First-principles data

Calculations on H transfer from adsorbed SiH$_2$N(CH$_3$)$_2$ to the Mo/Si-terminated tetragonal MoSi$_2$(110) surface to give SiHN(CH$_3$)$_2$* and H* with RPBE//rev-vdW-DF2 yield a forward barrier E$_a$,fwd, referenced to the adsorbed reactant of 0.22 eV.
Calculations on an O atom (bonded to 2 In and 1 Ga; 3.05 Å from the defect) at an O vacancy (charge 0; the missing O was bonded to 2 Ga and 1 Zn; nearest metals Ga at 1.5 Å, Ga at 1.7 Å, Zn at 2.1 Å, Ga at 3.2 Å and In at 3.5 Å) in amorphous In-Ga-Zn oxide (In:Ga:Zn = 10:1:1) with DFT-r2SCAN (remark: not checked against measurements; a learned potential made the glass; it may ionize in a larger cell; with the core hole its sign may differ) yield an initial-state O 1s binding energy relative to the average for oxygen in the defect-free film of 0.30 eV and a defect-induced initial-state shift in the O 1s binding energy of the same atom of -0.07 eV.
Calculations on the Ge$_{Si}$–Zr$_{Si}$ center in alpha-quartz SiO$_2$ (P3$_2$21, No. 154) (total spin moment of 0 μB in the 0 charge state and 1 μB in the -1 charge state) with DFT-r2SCAN (remark: the same atoms are lower as another defect; the pair isn't bound at some charges; one vibration describes it poorly; such values missed their lab check) yield a Huang-Rhys parameter for charge state 0, from the relaxed geometry of charge state -1 of 140, an effective vibrational quantum ħΩ at charge 0 along the generalized coordinate Q between charge states 0 and -1 of 20 meV, an effective vibrational quantum ħΩ at charge -1 along the generalized coordinate Q between charge states 0 and -1 of 23 meV and a full width at half maximum of the emission band at 0 K for hole capture at charge -1 of 0.63 eV.
Calculations on Pca21-phase HfO$_2$ with strontium on 3.12% of its cation sites, 1.56% of its O sites vacant to compensate and a further 3.12% vacant without compensation (cell and ions relaxed to zero stress, single Hf$_{31}$SrO$_{61}$ SQS cell, single-domain state, 1 along the long axis, 3 along P measured from the fluorite phase) with DFT-HSE06 (remark: not checked against measurements) yield an elastic stiffness constant C$_{44}$ of 91 GPa, an elastic stiffness constant C$_{55}$ of 79 GPa and an elastic stiffness constant C$_{66}$ of 117 GPa.
With PBE0-D3(BJ) on r2SCAN+rVV10 geometries, we obtain for the reaction La-O + HBr → La-Br + H-O of one molecule with one La-O bond in amorphous LaAlO3 (at one 2.32 Å bond picked for a low product, with the attacked La bonded to 6 O, and the leaving O to 4 La at angles of 108°, 112° and 126° to the bond) (remark: a learned potential made the glass; the molecule falls apart with no barrier; the attacked bond doesn't fully break) a calculated E$_g$(Γ) of the product cell of 5.87 eV.
Calculations on the Si$_{Zr}$–Ti$_{Zr}$ center in baddeleyite (ZrO$_2$) (q = +1, S = 1/2, approximately C1 symmetry) with DFT-HSE06 (remark: a lower, rearranged state exists) yield a total spin population on the O atoms of 1.03 electrons, a total spin population on the Si atoms of -0.01 electrons, a total spin population on the Ti atoms of 0.00 electrons and a total spin population on the Zr atoms of -0.02 electrons.
Calculations on the reaction RhF6* → RhF5* + F* on Rh(111) precovered with 23.8 B per nm² (1.01 nm² cell) with rev-vdW-DF2 (remark: the layer has a lower arrangement that the search missed; the surface itself rearranges; counts from the reactant's rearranged layer) yield a r(Rh···F) of the scissile bond in the transition structure of 3.06 Å, a transition-state imaginary-mode wavenumber with immobile slab atoms, sign dropped of 20 cm^-1, a net Bader charge on the adsorbate in the activated complex of -2.34 e and a ZPE(TS) − ZPE(reactant state) of -0.01 eV.
Calculations on B on Ge's site next to interstitial O in diamond-cubic Ge (Fd-3m) (at the measured lattice, charge -1, C1 but nearly Cs symmetry, local vibrational mode: the 2nd highest of 5, shared by the defect's O and B) with DFT-r2SCAN yield a fractional contribution of the defect's oxygen atom to the kinetic energy of the mode of 0.43, a fractional contribution of the defect's boron atom to the kinetic energy of the mode of 0.41, a fraction of the mode's kinetic energy on a Ge atom 1.78 Å from the defect's O atom of 0.15 and a tilt of the defect O atom's oscillation direction away from ⟨110⟩ of 14 °.
With DFT-r2SCAN, we obtain for an O atom (bonded to 2 Ga and 1 Zn; 3.50 Å from the defect) at interstitial H (charge +1; as a hydroxyl; nearest metals Ga at 2.4 Å, Zn at 2.6 Å, In at 3.0 Å, Ga at 3.1 Å and Zn at 3.3 Å) in amorphous phase of In-Ga-Zn-O with 1:3:2 cation stoichiometry (remark: not checked against measurements; a learned potential made the glass; without the cell's charged background, about 0.2 eV higher per unit of positive charge; with the core hole its sign may differ) an initial-state O 1s binding energy relative to the average for oxygen in the defect-free film of 0.24 eV and a defect-induced initial-state shift in the O 1s binding energy of the same atom of 0.17 eV.
With ωB97M-V//ωB97X-D3(BJ), we obtain for the homogeneous gas-phase protolytic reaction between RhCl₃ and HBr producing RhBrCl₂ and HCl (remark: this method missed its lab check on activation energies; the saddle lies below the separated products; a ground state's spin is unsure) an activation enthalpy at 298 K relative to the separated reactants on the singlet surface of -24.9 kJ/mol.
Calculations on an O atom (neighbours Ga at 1.90 Å (which has 4 O), In at 2.28 Å (5 O), In at 2.34 Å (6 O), In at 2.35 Å (5 O); 2.48 Å from the defect) at an O vacancy (charge 0; the missing O was bonded to 4 In; nearest metals In at 1.7 Å, In at 2.1 Å, In at 2.1 Å, In at 2.3 Å and Ga at 3.3 Å) in amorphous phase of In-Ga-Zn-O with 3:2:1 cation stoichiometry (convolved with a 1 eV broadening function, energies calibrated on the observed peak of ZnO) with LAK with a full core hole on r2SCAN geometries (remark: such values missed their lab check; a learned potential made the glass) yield an O K-edge absorption onset at a cross section of 0.25 Mb of 531.25 eV, an O K-edge absorption centroid position in the 528–548 eV window of 538.02 eV, a photon energy of the 1st of 2 absorption maxima at the oxygen K edge of 534.1 eV and an energy position of oxygen K-edge XANES peak 2 of 2 of 536.9 eV.
Calculations on a Si•(O₂Si) dangling bond near the Si(001)/SiO$_2$ boundary in interface model 2 (0.9 Å into the amorphous SiO2 from interface 1, total charge 0, reaction: Si-Cl + H2O → Si-OH + HCl) with HISS + transition-state theory with a kT/h prefactor (remark: one path at one site in one model; not checked against measurements) yield a log10 k$_f$ (k$_f$ in s⁻¹, ZPE-corrected) at 125 °C of -5.9, a log10 k$_f$ (k$_f$ in s⁻¹, ZPE-corrected) at 400 °C of 2.0, a log10 k$_r$ (s⁻¹, ZPE-corrected, T = 125 °C) of -10.2 and a log10 k$_r$ (s⁻¹, ZPE-corrected, T = 400 °C) of -0.5.
With rev-vdW-DF2, we obtain for the reaction MoCp(CO)2(NO)* + O* → MoCp(CO)(NO)* + CO2* on Mo(110) precovered with 4.6 O per nm² (in-plane cell area 1.75 nm²) (remark: the barrier may be too high, as the path starts above the reactants' lowest state) a r(Mo···C) of the scissile bond in the transition structure of 3.37 Å, a length of the forming C-O bond in the transition state of 1.45 Å, a transition-state imaginary-mode wavenumber with immobile slab atoms, sign dropped of 82 cm^-1, a net Bader charge on the adsorbate in the activated complex of -2.85 e and a ZPE(TS) − ZPE(reactant state) of -0.02 eV.
With DFT-HSE06, we obtain for the S$_{O}$–Si$_{Hf}$ center in monoclinic HfO$_2$ (P2$_1$/c, No. 14) (charge -1, spin 1/2, on the O site with 4 Hf at a mean 2.20 Å, about C1 symmetry, nucleus: Hf with 6 O at 2.03 to 2.21 Å and 1 S at 2.50 Å, 4.33 Å from the atom with the most spin) (remark: this charge is never the stable one; the isotropic part lacks core polarization) a ¹⁷⁷Hf Fermi contact hyperfine interaction of 43.8 MHz and a ¹⁷⁷Hf dipolar HFC A$_{dip}$ (A∥ = A$_{iso}$ + 2A_dip) of 4.68 MHz.
Calculations on the reaction Ti(N(CH3)2)3(Cp)* → Ti(CH3NCH2)(N(CH3)2)2(Cp)* + H* on Si-terminated C54-TiSi2(111) precovered with 4.4 I per nm² (1.82 nm² cell) with harmonic transition-state theory on RPBE//rev-vdW-DF2 (remark: may be too fast, as any rise to the separated fragments isn't counted) yield a log10 γ (reaction probability per gas-phase collision with the surface, no blocking by the layer, 300 °C) of -24.1.
Calculations on the aqueous-phase Ge–Ge cleavage reaction of Ge(GeH$_3$)(OH)$_2$-GeH$_3$ (a cluster model for Ge) with F⁻ (associative pathway, 2 additional explicit waters, etchant concentration 1 mol/L) with LC-ωPBE-D3(BJ)/SMD//B3LYP-D4 (remark: this method missed its lab check) yield a ΔG(separated reactants → reactant complex) at 25 °C of 15.8 kJ/mol, a Gibbs energy of activation Δ‡G for TS1 measured from the isolated reactants (formation of the Ge-F bond, 25 °C) of 38.8 kJ/mol, a Gibbs free energy at 25 °C of adduct intermediate Int1 referenced to the infinitely separated reactants of 41.2 kJ/mol, a Gibbs free energy of TS2 (Ge–Ge bond cleavage) relative to the separated reactants at 25 °C of 112.4 kJ/mol, a Gibbs free energy change at 25 °C from the separated reactants to the second intermediate, with the bond broken and a new group bonded to the central atom of 101.1 kJ/mol and a ΔG‡ for H transfer via TS3 measured from the separated reactants at 25 °C of 119.0 kJ/mol.